First-principles data

bare CoSi2(111), ending in a Si-Co-Si trilayer, ordered monolayer of the carboxylic acid C5H10O2 (R-COOH → RCOO* + ½ H2, R = butyl), packing density 5.47 molecules/nm², 2 per supercell; r²SCAN+rVV10 on rev-vdW-DF2 geometries (remark: not checked against measurements); surface work function prior to functionalisation 5.34 eV
bare Rh(111), ordered monolayer of the amine C10H6F17N (R-NH2 → RNH2*, R = 1H,1H,2H,2H-perfluorodecyl), 2.3 molecules per nm², 1 per cell; optB88-vdW on rev-vdW-DF2 geometries (remark: not checked against measurements; noisy by about 0.05 eV); surface work function prior to functionalisation 5.47 eV
bare Ru(0001) surface, ordered monolayer of the carboxylic acid C12H25NO2 (R-COOH → RCOO* + ½ H2, R = 11-aminoundecyl), packing density 3.97 molecules/nm², 1 per supercell; optB88-vdW on rev-vdW-DF2 geometries (remark: not checked against measurements; noisy by about 0.05 eV); surface work function prior to functionalisation 5.32 eV
bare Au(111), ordered monolayer of the alcohol C4H10O (R-OH → RO* + ½ H2, R = butyl), 3.92 molecules per nm², 2 per cell; optB88-vdW on rev-vdW-DF2 geometries (remark: not checked against measurements; noisy by about 0.05 eV; without the herringbone reconstruction); surface work function prior to functionalisation 5.50 eV